Compound & Space group & Functional & Electron-phonon coupling λ with 0.05 electrons per atom in r2SCAN & Logarithmic mean energy of the phonons that couple with 0.05 electrons per atom in r2SCAN [meV] & Superconducting temperature by anisotropic theory with 0.05 electrons per atom in r2SCAN [K] & Superconducting temperature with 0.05 electrons per atom in r2SCAN [K] \\
\hline
WSe2 & P63/mmc & r2SCAN & 0.44 & 12.7 & 1.0 & 1.0 \\
ScSe₂ & No. 12 & r2SCAN & 0.25 & 18.4 & 0.0 & 0.0 \\
Hg₂TaNbH₂S₄ & No. 187 & r2SCAN & 1.07 & 16.8 & 15.8 & 14.2 \\
AlSe & No. 160 & r2SCAN & 0.74 & 15.7 & 7.3 & 6.7 \\